Simulation summary

crystal & symmetry & case & method & remark & result \\
\hline
amorphous In-Ga-Zn oxide (In:Ga:Zn = 1:2:1) & - & Ga atom (bonded to 4 O; 3.93 Å from the defect) at interstitial H (charge -1; as a hydroxyl; nearest metals Zn at 2.5 Å, Ga at 2.5 Å, Ga at 2.6 Å, Zn at 2.9 Å and Ga at 3.1 Å) & r2SCAN meta-GGA & not checked against measurements; a learned potential made the glass; it may ionize in a larger cell; metals trap two of the electrons, and in HSE06 such forms are almost never as stable as charge +1; includes a lasting rearrangement of the glass; without the cell's charged background, about 0.2 eV higher per unit of positive charge; with the core hole its sign may differ & ΔE$_B$(Ga 1s, initial state) with respect to the pristine-film Ga average 0.35 eV; initial-state Ga 1s core-level binding energy shift relative to the same atom in the defect-free structure -0.21 eV \\
solid Al2(C17H32N3)2(OMe)2(Me)2 (C17H32N3 has SMILES CCN(CC)C(=NC1CCCCC1)[N-]C1CCCCC1) & - & molecular crystal, space group C2/c, 2 formula units per primitive cell & r2SCAN-D4//rev-vdW-DF2 & the same calculation in rev-vdW-DF2 missed its lab check on differences between like compounds; melting and decomposition are ignored; this method overstates metal-organics' vapor pressures, on average over tenfold & common logarithm of the equilibrium vapor pressure in Pa at 25 °C -8.7; common logarithm of the equilibrium vapor pressure in Pa at 200 °C 2.0; common logarithm of the equilibrium vapor pressure in Pa at 250 °C 3.8; common logarithm of the equilibrium vapor pressure in Pa at 300 °C 5.2; equilibrium sublimation temperature at p = 1 Torr 475 K \\
amorphous In-Ga-Zn oxide (In:Ga:Zn = 1:1:2) & - & In atom (bonded to 5 O; to 6 O without the defect; 2.30 Å from the defect) at an O vacancy (charge +2; the missing O was bonded to 4 In; nearest metals In at 2.3 Å, In at 2.4 Å, In at 2.4 Å, Zn at 2.8 Å and In at 3.3 Å) & HSE06 on r2SCAN geometries & such values missed their lab check, which had only other elements; a learned potential made the glass; includes a lasting rearrangement of the glass & ¹¹⁵In quadrupolar coupling constant C_Q -186 MHz \\
PtAl & P213 & free-standing 0.73 nm thick (100) film, 6 atomic layers, both faces Al/Pt-terminated and cut 0.92 Å above the next Al/Pt layer, with 4.2 Cl atoms/nm² adsorbed in an ordered layer on the top face, 300 K, current along the more conductive in-plane <100> axis & PBEsol + non-self-consistent spin-orbit coupling on rescaled r2SCAN geometries & not checked against measurements & ballistic-limit G/W (chemical potential shift Δμ = -0.2 eV) 3.54 G₀/nm; ballistic-limit G/W (chemical potential shift Δμ = -0.1 eV) 3.29 G₀/nm; ballistic-limit G/W (chemical potential shift Δμ = +0.1 eV) 3.79 G₀/nm; ballistic-limit G/W (chemical potential shift Δμ = +0.2 eV) 4.22 G₀/nm \\
ordered Hf$_{0.5}$Zr$_{0.5}$O$_2$ & Pc, no. 7 & chromium on the hafnium site (Cr$_\text{Hf}$), polar orthorhombic phase, Hf and Zr in alternate (001) planes, charge +1, spin 1/2, about C1 symmetry, nucleus: Cr with 6 O at 1.61 to 2.13 Å, part of the defect and with the most spin & DD-PBE0 on HSE06 geometries & not checked against measurements; may be spin-contaminated & ⁵³Cr quadrupole coupling constant -18.0 MHz \\
a-Ga-Zn-O (cation ratio Ga:Zn = 1:5) & - & Zn atom (bonded to 4 O at 1.93 to 2.12 Å), no defects, quench #6 & LAK on r2SCAN geometries & such values missed their lab check; a learned potential made the glass & nuclear quadrupole coupling constant C_Q of ⁶⁷Zn 25.0 MHz \\
gaseous Hf(NCO)4 & - & name: tetrakis(isocyanato)hafnium & r2SCAN-D4//ωB97X-D3(BJ) & not checked against measurements; this method's vertical and adiabatic electronic energies are in an impossible order, so at least one is poor & vertical ionisation energy (VIE) 10.09 eV; adiabatic ionization potential 10.32 eV \\
Si$_3$H$_8$* on Si-terminated tetragonal MoSi$_2$(112) with F* preadsorbed at 14.5 nm⁻² & - & 1.24 nm² surface supercell & rev-vdW-DF2 & the surface itself rearranges; the layer rearranges into a lower form than its reference; may include a further rebuilding of the surface & adsorbate net charge from Bader charge analysis 0.12 e; work function shift upon adsorption -0.34 eV; largest harmonic frequency of the adsorbed species 2179 cm^-1 \\
Mo(cyclo[CCHCHCHCHCH]) adsorbed on Mo(321) precovered with 7.2 C per nm² & - & 1.11 nm² cell & rev-vdW-DF2 & the surface itself rearranges; the layer rearranges into a higher form than its reference, and a lower one may exist & adsorbate net charge from Bader charge analysis -0.98 e \\
H-terminated Si(100)-(2×1) (one H per dimer atom) & - & gain peak (mostly the C-C stretch of CH bonded to two C and Ru) in the infrared difference spectrum (after less before, reacting groups only, field normal to the surface, 20 cm-1 line width) of the step Si-H* + Ru(EtCp)(dmpd) → Si-Ru(EtCp)* + Hdmpd (dmpd = 2,4-dimethylpentadienyl), 1.2 nm² supercell & r2SCAN+rVV10 & not checked against measurements; the product may have lower forms & infrared intensity per cell of a single line as high as the gain peak 1.3 km/mol \\
m-ZrO$_2$ & - & germanium on the zirconium site neighboring an oxygen vacancy defect (Ge$_\text{Zr}$–Vac$_\text{O}$), charge +1, spin 1/2, on the O site with 3 Zr at a mean 2.09 Å, about C1 symmetry, nucleus: Zr with 7 O at 2.06 to 2.28 Å, 3.72 Å from the atom with the most spin & r2SCAN on HSE06 geometries & this charge is never the stable one; the isotropic part is numerically unsure by about 3 MHz; the isotropic part lacks core polarization; in a test radical the isotropic part was over 25% off the all-electron value & isotropic ⁹¹Zr HFCC -4.00 MHz \\
β-Si$_3$N$_4$ & P6$_3$/m, no. 176 & oxygen on the nitrogen site neighboring a nitrogen vacancy defect (O$_\text{N}$–Vac$_\text{N}$), 3-fold Si-coordinated N site (mean distance 1.73 Å) and 3-fold Si-coordinated N site (mean distance 1.74 Å), total magnetic moment 0 μB for q = -2 and 1 μB for q = -3 & r2SCAN + one-dimensional multiphonon theory with HSE06 coupling & the repulsion is overstated; such values missed their lab check badly, and real capture can be far faster & σ$_n$ (direct multiphonon, 300 K, q = -2) 3.4e-21 cm² \\